DFT results

1. a single Hf adatom at an A step (with a square microfacet) of Pd(111): r²SCAN+rVV10 (remark: this method missed its lab check on barriers; the adatom is metastable, as it's lower once it enters or rearranges the surface; the slab's magnetism may be an artefact) upper-terrace diffusion barrier (hopping) 0.062 eV, energy barrier for hops parallel to the step, at its lower edge 0.618 eV, E_hop for descent over the step (from the upper edge) 1.454 eV, Schwoebel barrier for hopping over the step edge (descent saddle less terrace saddle) 1.391 eV, step-down diffusion barrier via atomic exchange, relative to the upper-edge site 0.236 eV, ESB for descent by exchange (descent transition state relative to terrace transition state) 0.174 eV
2. amorphous HfO2 on monolayer WSe2, O vacancy (charge 0; 6.4 Å into the amorphous HfO2 from the interface; nearest its centre are Hf at 2.0 Å, Hf at 2.0 Å and Hf at 2.0 Å) in a stack: PBEsol on HSE06+D3(BJ) geometries (remark: atoms' shifts narrowly missed their lab check; one small model of the interface) initial-state O 1s XPS shift produced by the defect at a single atomic site 3.5 Å from its center -0.06 eV, initial-state Hf 4f XPS shift produced by the defect at a single atomic site 3.5 Å from its center -0.04 eV
3. gaseous La(OH)(OiPr)2, name: hydroxodiisopropoxolanthanum: ωB97M-V//ωB97X-D3(BJ) O 2p contribution to the orbital from which the electron is removed in vertical ionisation 70 %, H 1s contribution to the orbital from which the electron is removed in vertical ionisation 12 %, C 2p contribution to the orbital from which the electron is removed in vertical ionisation 11 %, RMS radius of the orbital vacated by vertical ionization 1.5 Å
4. amorphous MgAl2O4, reaction Mg-O + HF → Mg-F + H-O of one molecule with one Mg-O bond, at one 2.2 Å bond picked as typical, with the attacked Mg bonded to 5 O, and the leaving O to 2 Al and 2 Mg at angles of 90°, 95° and 106° to the bond: r²SCAN+rVV10 (remark: this method missed its lab check on reaction energies; a learned potential made the glass; other bonds change too; the search is unsure in glasses with a metal; the molecule falls apart with no barrier) ΔrE relative to the infinitely separated molecule and glass, negative if exoergic -0.90 eV
5. Si-N bond scission by aqueous HF in SiF3-NHSiH3 (a model cluster for Si3N4), 1 explicit waters beyond the reactants, c(etchant) = 1 mol/L, associative: ωB97M-V/SMD//B3LYP-D4 (remark: this method missed its lab check; the change with temperature is unreliable; rough, as its top isn't a saddle; ωB97M-V's Si-N barriers are far below those from measured etch rates) Gibbs free energy of activation ΔG‡ at 80 °C for the greatest climb from the reactants or any previously reached minimum 55.6 kJ mol⁻¹, log10 of the Eyring rate constant per bond (s⁻¹) at 80 °C and 1 M etchant 4.6
6. monoclinic hafnium oxide, niobium incorporated on the hafnium sublattice complexed with tin incorporated on the hafnium sublattice (Nb_{Hf}–Sn_{Hf}), charge 0, spin 1/2, about C1 symmetry, nucleus: Nb with 7 O at 1.98 to 2.27 Å, part of the defect and with the most spin: r²SCAN on HSE06 geometries (remark: transition-metal guests' couplings missed their lab check; much of the isotropic part may be the PAW potential's error; the PAW potential put a test molecule's isotropic part far off; the orbital term is left out, and may be large; in a test radical the isotropic part was over 25% off the all-electron value) isotropic HFCC of niobium-93 -261 MHz
7. vacancy-compensated Ba-doped Pca2₁ Hf0.5Zr0.5O2, Ba on 6.25% of cation sites and vacancies on 3.12% of O sites, +2% biaxial strain relative to the polar phase's (001) plane, lowest-energy orientation for this phase, one Hf15Zr15Ba2O62 SQS cell: r²SCAN+rVV10 ECN(Ba) 6.8, mean bond length around Ba 2.623 Å, ECN(Hf) 6.5, mean bond length around Hf 2.131 Å, ECN(Zr) 6.3, mean bond length around Zr 2.142 Å
8. m-zirconia, yttrium incorporated on the zirconium sublattice complexed with a vacant oxygen site (Y_{Zr}–Va_{O}), charge 0, spin 1/2, on the O site with 3 Zr at a mean 2.09 Å, about C1 symmetry, nucleus: Zr with 7 O at 2.06 to 2.27 Å, 3.4 Å from the atom with the most spin: PBEsol on HSE06 geometries spin density integrated over the atom's Voronoi cell 0.008 electrons
9. NH3 on CH2CHCH2-precovered Ir(211) (1.8 CH2CHCH2/nm²), A = 1.09 nm²: rev-vdW-DF2 nearest-neighbour N_ads–Ir_surf distance 2.15 Å, longest intra-adsorbate N-H bond length 1.03 Å
10. SiMe3Cl adsorbed on 4H-SiC(000-1), with one H on each top C atom, coverage 1.02 per nm², intact: r²SCAN+rVV10 Bader charge on the adsorbate (net, positive for electron loss) -0.01 e, adsorption-induced change in vacuum level, ΔE_vac -0.27 eV
11. titanium at the coincidence-lattice interface between the (111) face of Ir and the (001) face of TiN, 1 solute per 1.02 nm², 16:11 surface unit cell match, twist angle 4.3°, TiN strain 3.6% and 0.3%: DFT (r2SCAN) (remark: not checked against measurements; an idealized interface, with no sites tried inside the TiN) ΔE_seg for the most stable segregation site, bulk Ir substitutional reference (negative = attractive) -0.18 eV
12. GaN(10-10) (clean surface), surface Ga atom (bonded to 3 N, and to 2 F of the adsorbate; level with the adsorbate-free surface's top heavy atom) beside intact adsorbed MoF6, surface coverage 1.01 nm⁻²: PBEsol ΔSCF on r²SCAN+rVV10 geometries (remark: its lab check passed, but had no case like this) XPS chemical shift of Ga 2p3/2 from the substrate component 1.10 eV
13. (11-20) face of alpha-AlF3, ligand transfer F* + HI → I* + HF, which hands I to a top Al atom (originally bonded to 5 F), cell area 1.39 nm²: r²SCAN+rVV10 r(I-Al) at the TS, bond formed 2.70 Å, r(H-F) at the TS, bond formed 1.20 Å, H-I separation at the saddle point (bond broken in the reaction) 1.91 Å, F-Al separation at the saddle point (bond broken in the reaction) 1.81 Å, lower bound on the magnitude of the transition-state imaginary frequency 518 cm^-1
14. w-indium nitride, platinum at an interstitial site (Pt_{i}): r²SCAN with HSE06 band edges (remark: an unsure finite-size correction; a lower state may be missing; this method missed its lab check on levels) ZPL (h⁺ capture at q = +1) 0.38 eV
15. the reaction Hf(cyclo[CCHCHCHCH])Cl* → Hf(cyclo[CCHCHCHCH])* + Cl* on Hf/N-terminated HfN(100): optB88-vdW//rev-vdW-DF2 (remark: this method puts whole depositions too far uphill) reaction energy for separately adsorbed reactants and products 0.90 eV
16. InGaZnO4 (IGZO) [P2/m], aluminum incorporated on the zinc sublattice complexed with lithium incorporated on the zinc sublattice (Al_{Zn}–Li_{Zn}), Ga and Zn ordered in rows, charge +1, spin 1/2, about C1 symmetry, nucleus: O with 2 Ga at 1.85 to 2.12 Å and 2 Zn at 2.06 to 2.08 Å, 2.6 Å from the atom with the most spin: hybrid DFT (HSE06) oxygen-17 hyperfine interaction tensor eigenvalue closest to zero 3.95 MHz, oxygen-17 hyperfine interaction tensor eigenvalue with the middle absolute value 4.19 MHz, ¹⁷O A-tensor eigenvalue of largest magnitude -36.8 MHz, core spin-polarisation contribution to A_iso(¹⁷O) 11.4 MHz
17. α-cristobalite SiO2(101) with 4.9 single silanols per nm², reaction O-SiH3* + Me2NNH2 → O-SiH2(NHNMe2)* + H2 (co-reactant's ligand exchange; following O-H* + SiH3(NiPr2) → O-SiH3* + HNiPr2; the grafted Si is bonded to one O of the surface), 1.63 nm² cell: transition-state theory on r²SCAN+rVV10 (remark: this method missed its lab check on barriers) log10 of the reaction rate per free site (s⁻¹) from the gas phase at 1 Torr and 100 °C -6.9, log10 of the reaction rate per free site (s⁻¹) from the gas phase at 1 Torr and 200 °C -5.7, log10 of the reaction rate per free site (s⁻¹) from the gas phase at 1 Torr and 300 °C -4.8, log10 of the reaction rate per free site (s⁻¹) from the gas phase at 1 Torr and 400 °C -4.2, base-10 logarithm of the forward reaction rate constant (s⁻¹) from the adsorbed complex at 100 °C -6.4, base-10 logarithm of the forward reaction rate constant (s⁻¹) from the adsorbed complex at 200 °C -2.7
18. Cu (copper) [Fm-3m], decohesion at a (100) layer of sulfur atoms substituting for copper, 1 S per 4 primitive in-plane unit cells (planar density 3.92 × 10¹⁴ cm⁻²), electrically neutral cell, fracture plane between layers initially 1.79 Å apart: RPBE on rescaled r²SCAN geometries (remark: not checked against measurements) relaxed work of separation W_sep (both surfaces combined) 1.782 J/m²
19. sphalerite-type AlN with Be and Ge occupying 12.5% and 12.5% of the cation sublattice, respectively, 0 GPa, Al36Be6Ge6N48 quasirandom supercell, single configuration: HSE06 on r²SCAN+rVV10 geometries (remark: not checked against measurements) energy relative to the wurtzite phase 9.7 meV per formula unit
20. amorphous In-Ga-Zn oxide (In:Ga:Zn = 2:1:2), Zn atom (bonded to 4 O; 3.94 Å from the defect) at an O vacancy with one H 2.2 Å away (charge -1; as H on metal; the missing O was bonded to 3 In and 1 Ga; the metals nearest to the vacant site are Ga at 1.6 Å, In at 2.2 Å, In at 2.5 Å, In at 2.5 Å and Ga at 3.4 Å): LAK on r²SCAN geometries (remark: such values missed their lab check; a learned potential made the glass; it may ionize in a larger cell; metals trap two of the electrons, and in HSE06 such forms are almost never as stable as charge +1) ⁶⁷Zn quadrupole coupling C_Q (eQV_zz/h) -23.5 MHz
21. 5-atom Pd cluster on a free-standing MoS2 monolayer with 1/16 of the top-layer S atoms removed, most stable configuration found, no reaction with the surface: DFT (PBEsol) (remark: the same calculation in r2SCAN+rVV10 missed its lab check; each separated part has a vacancy of its own; the flat form isn't level) energy gain per atom on clustering of isolated adatoms (positive if clustering is favourable) -1.16 eV, adatom detachment energy (one atom, final state an isolated adatom) -1.32 eV, splitting energy into 3-atom + 2-atom adsorbed clusters -0.82 eV
22. (111)-oriented TiN with one NH on every N site of the next growth layer, Cl atom (bonded to Hf; accepting 2 H bonds from N; one of 4 alike) of intact adsorbed HfCl4, surface coverage 1.08 nm⁻²: r²SCAN+rVV10 (remark: an idealized termination) internuclear distance of the chlorine-hafnium bond 2.46 Å, shortest d(H···A) of the accepted N–H···A hydrogen bonds 2.26 Å, height z (z = 0 at the top heavy atom of the adsorbate-free surface) 2.8 Å
23. polar Pca2_1 Hf0.5Zr0.5O2(001) slab between the Ti faces of two TiN(111) electrodes shorted together, 8 cation planes thick, ordered alloy, rock-salt TiN strained to fit the film, abrupt single-domain model, polarization counted from cubic fluorite, with Ta in place of all the outermost cations and 1/2 O added for each outermost cation at its top interface, polarized toward the top interface, planes counted from the interface that the polarization points away from: r²SCAN+rVV10 (remark: not checked against measurements) average cation Bader charge in cation layer 1 2.21 e, average cation Bader charge in cation layer 2 2.67 e, average cation Bader charge in cation layer 3 2.67 e, average cation Bader charge in cation layer 4 2.67 e, average cation Bader charge in cation layer 5 2.67 e, average cation Bader charge in cation layer 6 2.67 e
24. pristine Mo(110), O atom (bonded to C and Hf, and to Mo of the surface; one of 3 alike) of intact adsorbed Hf(OtBu)4, surface coverage 0.65 nm⁻²: r²SCAN on r²SCAN+rVV10 geometries Bader charge on O in the ground state -1.22 e, atoms-in-molecules (AIM) charge on O with the core vacancy present and its charge counted -0.76 e, ΔN_Bader of the adsorbate (core-hole state minus ground state, overestimates charge transfer) 0.60, difference between the highest and lowest initial-state O 1s shifts of like atoms 0.24 eV
25. the reaction CH2OH* → HCHO* + H* on Al-terminated NiAl(100): optB88-vdW//rev-vdW-DF2 (remark: not checked against measurements) reaction energy for separately adsorbed reactants and products -1.05 eV
26. In-Ga-Zn oxide (amorphous, 5:1:3 metal atomic ratio), O atom (bonded to 2 In and 2 Zn; 2.84 Å from the defect) at an O vacancy holding two H (charge +2; as one H on metal and a hydroxyl; the missing O was bonded to 2 In, 1 Ga and 1 Zn; nearest metals In at 2.2 Å, Zn at 2.2 Å, In at 2.3 Å, Ga at 2.3 Å and In at 3.4 Å): DFT (r2SCAN) (remark: not checked against measurements; a learned potential made the glass; without the cell's charged background, about 0.2 eV higher per unit of positive charge; with the core hole its sign may differ) initial-state O 1s core-level binding energy shift relative to the O average in the defect-free film 0.02 eV, defect-induced initial-state shift in the O 1s binding energy of the same atom 0.06 eV
27. elementary step SiH4* → SiH3* + H* on F-covered Ru(0001) with 11.8 preadsorbed F atoms per nm², A = 1.02 nm²: rev-vdW-DF2 (remark: the barrier may be too high, as the path starts above the reactants' lowest state; the layer rearranges into a higher form than its reference, and a lower one may exist; a lower path, on which other bonds change too, may exist; the barrier may be too low, as DFT didn't follow the whole path) Si–H distance in the transition state, breaking bond 2.08 Å, ν‡ (magnitude of the imaginary frequency, fixed slab) 300 cm^-1, net Bader charge of the adsorbate at the transition state 0.31 e, ZPE correction to Ea,fwd -0.07 eV
28. amorphous In-Ga oxide (In:Ga = 3:1), O atom (bonded to 1 In and 2 Ga; to 2 Ga without the defect; 2.45 Å from the defect) at interstitial H (charge -1; as H on metal; nearest metals Ga at 1.7 Å, In at 2.3 Å, Ga at 2.9 Å, Ga at 3.2 Å and In at 3.3 Å): DFT (r2SCAN) (remark: not checked against measurements; a learned potential made the glass; usually not the lowest form at this charge; without the cell's charged background, about 0.2 eV higher per unit of positive charge; with the core hole its sign may differ) initial-state O 1s core-level binding energy shift relative to the O average in the defect-free film -0.30 eV, defect-induced initial-state shift in the O 1s binding energy of the same atom -0.13 eV
29. interstitial H near the interface of amorphous Y2O3 on amorphous SiO2, 5.6 Å into the amorphous Y2O3 from interface 2, bonded to 1 O + 1 Y at charge +1, bonded to 4 Y at charge -2: hybrid DFT (HSE06) (remark: one site in one model) spin-only total magnetic moment of the supercell, charge state +1 0.00 Bohr magnetons, nearest-neighbour distance of the H atom (H–O), q = +1 0.966 Å, partial charge of the hydrogen atom from intrinsic atomic orbitals, charge state +1 0.35 e
30. fluorinated monoclinic HfO2(-111), with 18.3 F per nm², reaction Hf* + 4 F* + CO(g) → Hf vacancy + HfF4(CO)(g) at a top Hf atom (originally bonded to 6 F; already out on the surface, 6.3 Å from its lattice site), in a rebuilt form of the surface, 1.31 nm² cell: r²SCAN+rVV10 (remark: not checked against measurements; the surface has many rebuilt forms, and lower ones may exist; the surface is metastable, as it has a lower form) total reaction energy per atom removed 2.23 eV
31. zinc-blende Si0.5Ge0.5, silver incorporated on the silicon sublattice (Ag_{Si}), alloy with ordered site occupancy, spin-only moment 1 μ_B at charge state 0, 2 μ_B at charge state -1: DD-r²SCAN (remark: the spin is unsure; other motions may carry the capture; such barriers missed their lab check, and real ones can be far lower) Marcus hole-capture barrier, q = -1 0.55 eV
32. initially bare Al(100), then modified (added F: 25.1 per nm²), recoil ejection of F from the surface, kick along the outward normal to the F atom, which has 2 F-Al bonds to the surface and is outermost, 1.27 nm² cell at 0 K: DFT (r2SCAN) (remark: this method missed its lab check on differences between elements' cohesive energies) single-point removal energy of neutral F with no geometry optimization 7.92 eV